Simulation summary

- CuCd2InSe4 (I-42m): r2SCAN meta-GGA bulk modulus K 56 GPa
- RuNbO4 (C2/m): r2SCAN meta-GGA bulk modulus K 222 GPa
- Ta4N5 (I4/m): r2SCAN meta-GGA bulk modulus K 313 GPa
- insizwaite (platinum dibismuthide): r2SCAN meta-GGA bulk modulus K 93 GPa
- Pt3In2 (P6_3/mmc): r2SCAN meta-GGA bulk modulus K 145 GPa
- beta-copper tetraborate: r2SCAN+U bulk modulus K 227 GPa
- BaSrAuN (R3m): r2SCAN meta-GGA bulk modulus K 43 GPa
- NaPt6Ge4 (P-6m2): r2SCAN meta-GGA bulk modulus K 172 GPa